DFT results

a-SiO2 with an OH site density of 4.1 sites/nm², reaction C6H15Si* + H2O → C6H16OSi + H* at a full inhibitor layer of butyl(dimethylamino)dimethylsilane (bound by SiMe2(nBu)(NMe2) + H* → SiC6H15* + C2H7N; 2.1 per nm²), 1.45 nm² supercell, gas pressure 10 Pa / transition-state theory on r2SCAN+rVV10 (remark: this method missed its lab check on layers' densities and losses; a higher saddle may lie on the way; one patch of a glass that a learned potential made; the slab has a lower form) / Arrhenius activation energy of the reaction from the adsorbed state (250 °C) 1.46 eV / log10 of the prefactor of the reaction from the adsorbed state in s⁻¹ (250 °C) 12.3 / log10 of the rate constant of the reaction from the adsorbed state in s⁻¹ (250 °C) -1.7 / log10 of the reverse rate constant in s⁻¹ (250 °C) 0.2 / log10 of the reaction probability per collision (250 °C) -14.1